At the r2SCANh level, W$_{24}$N$_{47}$Cl (P1, No. 1) shows a calculated band gap with spin-orbit coupling of 1.04 eV, a density of 5.86 g/cm³ and an energy above competing phases of 217 meV/atom.
At the DFT-r2SCAN level, PbAg$_{2}$Se$_{3}$ (Cc, No. 9) shows a density of 6.34 g/cm³, an energy above competing phases of 111 meV/atom and a cohesive energy of 2.88 eV/atom.
At the DFT-r2SCAN level, Co$_{5}$Ge(001) (C2/m, No. 12) shows a surface energy of 1.02 J/m2.
At the DFT-r2SCAN level, HfTiW4 (F-43m) shows a volume of 17.7 Å³/atom.